[MACE-MPA-0 (machine-learned potential)] trigonal Mn5Pd (space group P-3m1, no. 164): bulk modulus = 109 GPa
[GGA-PBE] AgCuNiSn (space group Pmm2), +1.5% uniaxial strain along [001]: density of states within about 0.2 eV of the Fermi level = 0.432 states/eV per atom, energy relative to the unstrained cell = 0.672 meV/atom, uniaxial stress, positive in tension = 1.052 GPa
[LDA] monoclinic PdPt2NiSi4 (space group Pm, no. 6), at 2 GPa: volume = 13.7 Å³/atom
[PBE+U] orthorhombic HgNi2P2O8 (space group Fddd, no. 70): volume = 12.4 Å³/atom